Calculations on InGeTe (space group R-3m) with rVV10 yield a heat of formation of -0.17 eV per atom.
With GGA-PBEsol, we obtain for LiBa4AgC2O10 (space group I-42m) a heat of formation of -2.15 eV per atom.
With r²SCAN, we obtain for V2W3C2N3 (space group P-6m2) a heat of formation of -0.54 eV per atom.
Calculations on Cu7Al (space group P-6m2) with MS0 (remark: doubtful: it includes the strain energy of another functional's geometry) yield a heat of formation of -0.12 eV per atom.
With DFT-LDA, we obtain for ScAu2Si2 (space group I4/mmm) (remark: doubtful: it includes the strain energy of another functional's geometry) a heat of formation of -0.46 eV per atom.
With BLYP, we obtain for ordered Ge2.5Si0.5C (space group R3m) a heat of formation of 0.52 eV per atom.
With GGA-PBEsol, we obtain for Sc2GeO5 (space group Cmc21) a heat of formation of -2.85 eV per atom.
With r²SCAN, we obtain for IrCu3 (space group I4/mmm) a heat of formation of 0.14 eV per atom.
Calculations on K2H2Se (space group C2/c) with r2SCAN+SOC yield a heat of formation of -0.78 eV per atom.
With r²SCAN, we obtain for Y2SiTe (space group P4/mmm) a heat of formation of -1.21 eV per atom.
Calculations on Ti6In2ON (space group Fm-3m) with MACE-MPA-0 (machine-learned potential) yield a heat of formation of -1.06 eV per atom.
Calculations on LuNiCuZn (space group R3m) with DFT-LDA yield a heat of formation of -0.31 eV per atom.
With RPA@r2SCAN, we obtain for NaK2Cl3 (space group I4/mmm) a heat of formation of -2.18 eV per atom.
Calculations on CdGeN2 (space group I-42d) with HSE yield a heat of formation of 0.01 eV per atom.
Calculations on ZnHg4SSeTe3 (space group Cm) with WC yield a heat of formation of -0.24 eV per atom.
Calculations on PbSn2ZnS4 (space group Cm) with HSE yield a heat of formation of -0.55 eV per atom.